Ge on Nb's site at the top of the slip by 1/2[1-11] on (110) in Nb (Im-3m) was studied in DFT (r2SCAN), where its net atomic charge of Ge from Bader analysis, site nearest the fault plane equals -1.16 e, its d_NN(Ge), site closest to fault plane equals 2.771 Å, its Q_Bader(Ge), far from the fault equals -1.13 e, its distance between Ge and its closest neighboring atom, far from the fault equals 2.857 Å and its relaxation volume far from the fault equals -3.7 Å3. Within HSE06+D3(BJ)//r2SCAN+rVV10, a 2-atom W cluster on fluorinated α-Al2O3(0001), with 15.3 bridging F per nm² (unreacted with the surface) (remark: the same calculation in r2SCAN+rVV10 missed its lab check; the flat form isn't level) is found to have an energy of the heaped or upright form less the flat-lying form of 0.02 eV.